DFT results

1. lead diselenide (I4/mcm, #140), at 1 GPa: GFN1-xTB (tight binding) lowest ω_opt(Γ) (< 0 if imaginary) 33.47 cm-1
2. HLaS2 (P21/m, #11), -1% uniaxial strain along [100]: DFT (PBEsol) lowest ω_opt(Γ) (< 0 if imaginary) -159.6 cm-1
3. N5Ti4 (I4/m, #87): GFN1-xTB (tight binding) lowest ω_opt(Γ) (< 0 if imaginary) 93.70 cm-1
4. Pt5S3Se5Te2 (P3m1), at 4 GPa: rVV10 lowest ω_opt(Γ) (< 0 if imaginary) 26.31 cm-1
5. aluminum trichloride (R-3, #148), at 6 GPa: HSE06+D3 lowest ω_opt(Γ) (< 0 if imaginary) 136.3 cm-1
6. AlInY4 (P-6m2, #187), on the lattice of Sc4InAl: HSE12 lowest ω_opt(Γ) (< 0 if imaginary) 75.94 cm-1
7. Ge2STeSe2 (Cm): DFT-LDA lowest ω_opt(Γ) (< 0 if imaginary) 53.59 cm-1
8. Ag2Sn3 (P-3m1, #164): HSEsol lowest ω_opt(Γ) (< 0 if imaginary) 50.21 cm-1
9. S5SeSr6 (C2/m, #12): r²SCAN+D3(BJ)-ATM lowest ω_opt(Γ) (< 0 if imaginary) 99.34 cm-1, average ε∞ 4.370, directionally averaged long-wavelength refractive index 2.090
10. CdH5Rb3 (I4/mcm, #140), +2.4% biaxial strain in the (001) plane, other dimensions held: DFT (PBEsol) lowest ω_opt(Γ) (< 0 if imaginary) 26.98 cm-1, average ε∞ 3.169, directionally averaged long-wavelength refractive index 1.780, extraordinary minus ordinary refractive index 0.026
11. PtGeSe (Pca21): DFT (PBEsol) lowest ω_opt(Γ) (< 0 if imaginary) 97.52 cm-1, κl,avg (300 K) 17.34 W/(m·K), isotopically pure lattice thermal conductivity κ_pure at 300 K, averaged over x, y and z 17.82 W/(m·K)
12. HgZnPb2As4 (I-4): PET-OMat-S (machine-learned potential) lowest ω_opt(Γ) (< 0 if imaginary) 33.38 cm-1
13. Ga2SeTe2 (Imm2, #44): DFT-LDA lowest ω_opt(Γ) (< 0 if imaginary) 46.00 cm-1
14. In2PSb (C2/m, #12): HSE06 hybrid DFT lowest ω_opt(Γ) (< 0 if imaginary) 73.25 cm-1
15. AlAuNb (P-6m2, #187): rev-vdW-DF2 lowest ω_opt(Γ) (< 0 if imaginary) 95.48 cm-1
16. AlInPSb (Pmm2, #25), on the lattice of InGaPSb: HSE06 hybrid DFT lowest ω_opt(Γ) (< 0 if imaginary) 37.85 cm-1
17. Al4As2InP3 (I-4m2, #119): PET-OMAD-S (machine-learned potential) lowest ω_opt(Γ) (< 0 if imaginary) 51.87 cm-1
18. rubidium azide (I4/mcm, #140), on the lattice of CsN3: DFT (PBEsol) lowest ω_opt(Γ) (< 0 if imaginary) 44.92 cm-1, average ε∞ 2.393, directionally averaged long-wavelength refractive index 1.547, extraordinary minus ordinary refractive index -0.192
19. VW2MoSi8 (Cmmm): DFT (PBEsol) lowest ω_opt(Γ) (< 0 if imaginary) 153.3 cm-1, λe-ph 0.182, mean free path le of conduction electrons at 300 K 11.64 nm
20. HgMgS3Zn (Pmm2, #25): DFT (PBEsol) lowest ω_opt(Γ) (< 0 if imaginary) 25.63 cm-1
21. Mg2STe4Zn3 (R3m, #160), on the lattice of Cd3Mg2STe4: r2SCAN meta-GGA lowest ω_opt(Γ) (< 0 if imaginary) -36.55 cm-1
22. Al6CaPd (P4/mmm, #123), -2.4% biaxial strain in the (001) plane: MACE-MPA-0 (machine-learned potential) lowest ω_opt(Γ) (< 0 if imaginary) 95.22 cm-1
23. nickel monosilicide (Pmmn, #59), +3% shear strain between [010] and [100]: PET-MAD-S 1.6 (machine-learned potential) lowest ω_opt(Γ) (< 0 if imaginary) 173.7 cm-1
24. LaTiPt2Zn (I-4m2): HSE06 hybrid DFT lowest ω_opt(Γ) (< 0 if imaginary) 78.48 cm-1